First-principles data

With LDA, we obtain for CdScSe$_2$ (space group R-3m, #166) a V/N of 21.3 Å^3/atom.
With PET-OMat-S (machine-learned potential), we obtain for ordered ScSe$_{0.5}$Te$_{0.5}$ (space group R-3m, #166) a C$_{44}$ of 50.39 GPa, a Poisson's ratio from the Hill-averaged bulk and shear moduli of 0.296, an aggregate compressional wave velocity V$_P$ of 4.622 km/s, a polycrystalline shear wave velocity of 2.489 km/s and a θ$_D$ from the mean sound velocity of 290.6 K.
Calculations on ordered Ge$_{0.75}$Sn$_{0.25}$O$_2$ (space group C2/m, #12) with PET-OMAD-S (machine-learned potential) (remark: without LO-TO splitting) yield a highest optical phonon frequency at Γ of 785 cm-1.
With r²SCAN, we obtain for YScSi (space group I4/mmm, #139) a lowest optical phonon frequency at Γ (imaginary shown as negative) of 119.2 cm-1.
With GGA-PBEsol, we obtain for TiV2SnS8 (space group P2/m) a net magnetic moment μ of 0.15 Bohr magnetons per atom.
With GGA-PBEsol, we obtain for disilver telluride (space group P6$_3$/mmc, #194) (remark: without LO-TO splitting) a highest optical phonon frequency at Γ of 156 cm-1.
With r²SCAN, we obtain for La2AuAg3 (space group Pmm2) (at 3 GPa) (remark: without LO-TO splitting) a highest optical phonon frequency at Γ of 168 cm-1.
Calculations on Mg$_2$Cd$_3$ZnS$_6$ (space group C222, #21) with PET-OMAD-S (machine-learned potential) yield a shear modulus (VRH average) of 19.01 GPa, a Hill-averaged Young's modulus of 51.64 GPa, a Poisson's ratio from the Hill-averaged bulk and shear moduli of 0.359, an aggregate compressional wave velocity V$_P$ of 4.718 km/s, a polycrystalline shear wave velocity of 2.215 km/s and a θ$_D$ from the mean sound velocity of 261.1 K.